DFT results

1. rhombohedral Ba2NiZn (space group R3m, #160): WC (remark: without LO-TO splitting) ω_max(Γ) 195 1/cm
2. tetragonal RuPt4Pd (space group P4/mmm, #123): DFT-PBEsol (remark: without LO-TO splitting) ω_max(Γ) 224 1/cm
3. LaYGa2 (space group P4/mmm): DFT-PBEsol (remark: without LO-TO splitting) ω_max(Γ) 153 1/cm
4. rhombohedral Fe2CoNi4 (space group R3m, #160): DFT-PBEsol (remark: without LO-TO splitting) ω_max(Γ) 309 1/cm
5. hexagonal Mg3La3Au2In (space group P-62m, #189): MACE-MPA-0 (machine-learned potential) (remark: without LO-TO splitting) ω_max(Γ) 228 1/cm
6. tetragonal FeNiCu2 (space group P4mm, #99): DFT-PBEsol (remark: without LO-TO splitting) ω_max(Γ) 290 1/cm
7. NiV2O6 (space group Amm2): DFT-PBEsol (remark: without LO-TO splitting) ω_max(Γ) 1058 1/cm
8. cubic Pd2Ni6N (space group Fm-3m, #225): SevenNet-l3i5 (machine-learned potential) (remark: without LO-TO splitting) ω_max(Γ) 518 1/cm
9. orthorhombic Ta2NbW3Mo6 (space group Immm, #71): PET-OMat-S (machine-learned potential) (remark: without LO-TO splitting) ω_max(Γ) 254 1/cm
10. Nb6FeAs2 (space group P-62m): SevenNet-0 (machine-learned potential) (remark: without LO-TO splitting) ω_max(Γ) 225 1/cm
11. monoclinic Rb2VF2Cl4 (space group C2/m, #12): DFT-PBEsol (remark: without LO-TO splitting) ω_max(Γ) 655 1/cm
12. Ti2Pt3Cu3 (space group R32): PET-OMat-S (machine-learned potential) (remark: without LO-TO splitting) ω_max(Γ) 290 1/cm
13. CrFe2Rh (space group I4/mmm): DFT-PBEsol (remark: doubtful; without LO-TO splitting) ω_max(Γ) 263 1/cm
14. triclinic CaNbO4 (space group P-1, #2): DFT-PBEsol (remark: without LO-TO splitting) ω_max(Γ) 953 1/cm
15. tetragonal HfVGa (space group P4/nmm, #129): DFT-PBEsol (remark: without LO-TO splitting) ω_max(Γ) 281 1/cm
16. Nb4Ru5Ir (space group P-1): PET-OMAD-S (machine-learned potential) (remark: without LO-TO splitting) ω_max(Γ) 246 1/cm
17. rhombohedral SrMnF6 (space group R-3m, #166): PBEsol+U (remark: without LO-TO splitting) ω_max(Γ) 603 1/cm
18. cubic Ti6Sn2O (space group Fm-3m, #225): SevenNet-l3i5 (machine-learned potential) (remark: without LO-TO splitting) ω_max(Γ) 335 1/cm
19. tetragonal CaRh2GeP (space group I4mm, #107): SevenNet-0 (machine-learned potential) (remark: without LO-TO splitting) ω_max(Γ) 287 1/cm
20. Au5Sn4 (space group I4/m): PET-OMat-S (machine-learned potential) (remark: without LO-TO splitting) ω_max(Γ) 150 1/cm
21. MoPAs (space group Cmc21): MACE-MPA-0 (machine-learned potential) (remark: without LO-TO splitting) ω_max(Γ) 371 1/cm
22. tetragonal SrAu2Ag2 (space group I4/mmm, #139): DFT-PBEsol (remark: without LO-TO splitting) ω_max(Γ) 146 1/cm
23. TaMo6 (space group I4/mmm): DFT-PBEsol (remark: without LO-TO splitting) ω_max(Γ) 269 1/cm